Simulation summary

Task: estimate the detailed balance with unit sticking on optB88-vdW//rev-vdW-DF2 result for Pt(111) with adsorbed CH₃NNH (remark: the same calculation in rev-vdW-DF2 missed its lab check on binding energies).
Answer: log10 of the desorption rate constant in s⁻¹ (200 °C) 1.1, log10 of the desorption rate constant in s⁻¹ (300 °C) 3.9 and log10 of the desorption rate constant in s⁻¹ (400 °C) 5.8

Task: estimate the rev-vdW-DF2 on r2SCAN+rVV10 geometries result for a lone silver (Ag) atom on free-standing pristine monolayer h-BN, lattice stretched 4% in both in-plane directions (remark: the same calculation in r2SCAN+rVV10 missed its lab check).
Answer: binding energy (at its deepest site, against the free atom, positive if bound) 0.20 eV and energy relative to the free atom (at the transition state for passing through) 7.49 eV

Q: What does PBEsol ΔSCF on r2SCAN+rVV10 geometries give for a Hf atom (in C4H12HfO4; bonded to 4 O, and to 2 Cl of the surface) of reacted Hf(OMe)4 (turned into C4H12Cl2HfO4 (with Cl2 from the slab, on Si)) on Si(100)-(2×1) with the dangling bond of every dimer atom saturated by one Cl (at a coverage of 0.85/nm²) (remark: not checked against measurements; other products may be lower; less sure for a transition metal in a compound)?
A: The core-level Hf 4f7/2 binding-energy shift (relative to Hf bonded to 4 O in gaseous Hf(OMe)4) is 0.23 eV.

Task: estimate the r2SCAN with a full core hole result for an O atom (neighbours Ga at 1.82 Å (which has 4 O), Ga at 1.90 Å (4 O), In at 2.25 Å (5 O), In at 2.56 Å (7 O); 2.57 Å from the defect) at an O vacancy (charge +2; the missing O was bonded to 2 In and 1 Ga; nearest metals Ga at 2.5 Å, In at 2.5 Å, In at 2.6 Å, Ga at 2.7 Å and In at 3.4 Å) in amorphous In-Ga-O with In:Ga = 1:1 (smeared by 1 eV, energy axis anchored to the peak position measured for ZnO) (remark: such values missed their lab check; a learned potential made the glass).
Answer: onset of the O K-edge absorption (where the cross-section reaches 0.25 Mb) 532.43 eV, centroid of the O K-edge absorption (over 528 to 548 eV) 538.51 eV, peak energy of the O K-edge absorption (1st of 4 peaks) 534.1 eV, peak energy of the O K-edge absorption (2nd of 4 peaks) 537.0 eV, peak energy of the O K-edge absorption (3rd of 4 peaks) 541.2 eV and peak energy of the O K-edge absorption (4th of 4 peaks) 544.6 eV